DFT results

At the MACE-MPA-0 (machine-learned potential) level, magnesium molybdate (space group C2/c, #15) shows a lowest zone-center optical phonon frequency (negative if imaginary) of -157.1 cm⁻¹. At the r2SCAN level, Ba10CaLa (space group I4/mmm, #139) (under biaxial strain of -2% in the (100) plane) (remark: without LO-TO splitting) shows a top zone-centre optical mode of 113 cm⁻¹. According to SCAN+rVV10, TaMoRhPt (space group Pmmm) has a ΔE_f of -0.61 eV atom⁻¹. According to PBEsol, Br2HfI4Li2 (space group C2/m, #12) (remark: doubtful) has a reciprocal of the direction-averaged inverse hole effective mass of 1.505 m_0. According to r2SCAN, Mo2Cu (space group I4/mmm) has a calculated density of 9.734 g/cc, an average nearest-neighbor distance ⟨d_NN⟩ of 2.663 Å, a lattice parameter along the a axis of 3.240 Å, a length of lattice vector c of 8.303 Å and an average Cu-site bond length (14 nearest neighbors) of 2.855 Å. According to WC, IrRh (space group P-6m2, #187) has a density of states within about 0.2 eV of the Fermi energy of 1.437 states/eV per atom and a mean Fermi speed of 4.199 10⁵ m/s. According to r2SCAN, CNTa2 (space group P3m1, #156) has a lattice parameter along the a axis of 3.252 Å, a length of lattice vector c of 5.886 Å, a calculated density of 11.95 g/cc and an average nearest-neighbor distance ⟨d_NN⟩ of 2.036 Å. According to TASK, Al3AsP2 (space group P-4m2, #115) has a reciprocal of the direction-averaged inverse hole effective mass of 0.422 m_0.